First-principles data

Compound	System	Functional	Remark	Result
a Si dangling bond (backed by three C) near the interface of SiO2 on the polar faces of 4H-SiC (model 3)	0.7 Å into the 4H-SiC from interface 1, the Si face, (0001), of 4H-SiC against SiO2	r²SCAN	one site in one model; the same calculation in HSE06 failed its lab check	(+1/0) charge transition level above the VBM of 4H-SiC 1.07 eV; (0/-1) charge transition level above the VBM of 4H-SiC 2.44 eV
O vacancy near the Al₂O₃/4H-SiC(0001) interface	4.3 Å inside the a-Al₂O₃ layer, measured from interface 2 with the C-face (0001̄) of 4H-SiC, site bonded to 3 Al atoms	TASK	one site in one model; a metastable level in HSE06; not converged with the cell's size; a lower structure may be missing; the same calculation in HSE06 missed its lab check	(+2/+1) charge transition level above the VBM of 4H-SiC 1.15 eV